1. Cl/Si0.5Ge0.5(100)-(2×1) with two Cl per dimer, one on each atom, C atom (in C6H16NSi; bonded to 3 H and C; one of 4 alike) of reacted SiH3(NiPr2) (split into C6H16ClNSi (with Cl from the slab, with no bond to the surface) and H (on Ge)), adsorbed at a surface density of 0.82 × 10¹⁴ per cm²: r2SCAN ΔSCF on r2SCAN+rVV10 geometries (remark: its lab check passed, but had no case like this; one random arrangement of the alloy; other products may be lower) BE(C 1s) relative to E_vac of the surface prior to adsorption (single-line experimental calibration) 289.62 eV
2. SiO2(101) (α-cristobalite, 4.9 Cl/nm²), etch step (*O)3SiCl + HF(g) + NH3(g) → (*O)2SiClF + *OH + NH3(g) (HF breaking the Si-O back bond, with NH3 as the proton's relay), periodic slab with a lateral area of 1.63 nm²: transition-state theory on HSE06-D3(BJ)//r2SCAN+rVV10 with a CCSD(T) cluster correction (remark: r2SCAN+rVV10 missed its lab check on barriers; the products lie above the transition state) log10 of the forward rate constant (s⁻¹) at 25 °C, starting from the adsorbed reactant -2.2, log10 of the forward rate constant (s⁻¹) at 250 °C, starting from the adsorbed reactant 3.4, log10 of the forward rate constant (s⁻¹) at 600 °C, starting from the adsorbed reactant 6.4
3. non-polar orthorhombic (Pbcn) HfO2 with Al on 3.12% of the cation sites, Y on 3.12% of the cation sites and compensating vacancies on 1.56% of the O sites, stress-free, one quasi-random Hf30AlYO63 cell: HSE06 on r2SCAN+rVV10 geometries (remark: not checked against measurements) calculated band gap (counting any defect levels) 5.8 eV
4. clean AlN(10-10) slab, Cl atom (in Cl4Ta; bonded to Ta) of reacted TaCl5 (split into Cl4Ta (on Al and N) and Cl (on Al)), adsorbed at a surface density of 1.08 × 10¹⁴ per cm²: r2SCAN+rVV10 (remark: other products may be lower) bond length d(Cl-Ta) 2.33 angstrom, z coordinate relative to the highest non-hydrogen atom of the slab without adsorbate 3.8 angstrom
5. polar orthorhombic (Pca21) HfO2 with Y on 6.25% of the cation sites and Nb on 6.25% of the cation sites, (001) film at 0% biaxial strain, one quasi-random Hf28Y2Nb2O64 cell, uniform polarization reversal with oxygen crossing the cation planes, through Pbcm: LDA (remark: the same calculation in r2SCAN+rVV10 missed its lab check; real films switch at far lower fields) intrinsic coercive field from the maximum slope of the switching path, forward 18.4 MV/cm, ideal coercive field from the steepest point of the switching energy profile, backward 18.4 MV/cm
6. rutile TiO2 with 1 B for Ti and 1 F for O in 16 formula units, lowest arrangement found, stress-free, space group P1, the ideal rutile cell's axes a ≤ b: LDA (remark: the same calculation in PBEsol on the r2SCAN+rVV10 structure missed its lab check; the rutile cell can't hold a distortion that may lower it) optical relative permittivity parallel to a 6.77, ε_∞ (E ∥ b) 6.80, clamped-ion dielectric constant in the c direction 8.00
7. amorphous In-Ga-Zn oxide (In:Ga:Zn = 1:3:6), O atom (bonded to 3 In at 2.09 to 2.28 Å), defect-free, quenched sample 8: r2SCAN with semicore states (remark: such values missed their lab check; a learned potential made the glass) electric quadrupole coupling constant C_Q of the O-17 nucleus 5.33 MHz
8. amorphous In-Ga-Zn oxide (In:Ga:Zn = 3:1:2), O atom (bonded to 3 In and 1 Zn; 2.99 Å from the defect) at interstitial H (charge -1; as H on metal; nearest metals In at 1.9 Å, In at 2.0 Å, Zn at 2.3 Å, Zn at 2.8 Å and In at 3.2 Å): r²SCAN (remark: such values missed their lab check; a learned potential made the glass; usually not the lowest form at this charge) electric quadrupole coupling constant C_Q of the O-17 nucleus -1.63 MHz, EFG asymmetry parameter η 0.43
9. a-In–Ga–Zn–O with cation ratio In:Ga:Zn = 2:3:1, Ga atom (with a share of the trapped electrons; neighbours O at 1.93, 1.97, 2.04 and 2.25 Å; nearest metal Ga at 2.38 Å; 4.48 Å from the defect) at interstitial H (charge -1; as a hydroxyl; nearest metals Ga at 2.1 Å, Ga at 2.3 Å, In at 2.4 Å, Zn at 2.7 Å and Zn at 3.2 Å): r²SCAN (remark: such values missed their lab check; a learned potential made the glass; the structure isn't a minimum in HSE06; metals trap two of the electrons, and in HSE06 such forms are almost never as stable as charge +1) ⁷¹Ga quadrupole coupling C_Q (eQV_zz/h) -13.6 MHz, EFG asymmetry parameter η 0.76
10. H loss from SiHCl3* to form SiCl3* and H* on the Si-terminated (111) facet of C54-type TiSi2 already bearing 8.8 Br adatoms per nm², simulation cell of 1.36 nm² in the surface plane: harmonic transition-state theory on optB88-vdW//rev-vdW-DF2 (remark: the same calculation in rev-vdW-DF2 missed its lab check on clean surfaces' barriers; the layer has a lower arrangement that the search missed; the surface itself rearranges; the search may have missed a lower arrangement of the layer; may include a further rebuilding of the surface; the layer is metastable; may be too fast, as any rise to the separated fragments isn't counted) log₁₀ of the reaction probability per gas-surface collision at 300 °C, without blocking by the layer -12.8
11. hydroxyl-terminated wurtzite ZnO(0001) with bridging OH at a surface density of 5.6 nm⁻², Cl atom (bonded to B, and to Zn of the surface; one of 2 alike) of intact adsorbed BCl3, adsorbed at a surface density of 0.92 × 10¹⁴ per cm²: PBEsol ΔSCF on r2SCAN+rVV10 geometries (remark: its lab check passed, but had no case like this; the slab has an unscreened polarization field; the slab's own field lowers the top's lines by roughly 0.2 eV against the substrate's; at best metastable, as a reacted form is lower; a bond of the surface opens) BE(Cl 2p3/2) relative to E_vac of the surface prior to adsorption (single-line experimental calibration) 201.74 eV
12. monoclinic HfO2 (space group P21/c), In on Hf's site next to S on O's site, charge 0, spin 1/2, on the O site with 3 Hf at a mean 2.08 Å, about C1 symmetry, nucleus: In with 5 O at 2.07 to 2.38 Å and 1 S at 2.36 Å, part of the defect, 2.36 Å from the atom with the most spin: r2SCAN on HSE06 geometries (remark: this charge is never the stable one) NQCC of ¹¹⁵In -250 MHz, spin-up minus spin-down electron count in the atom's Voronoi cell 0.010 electrons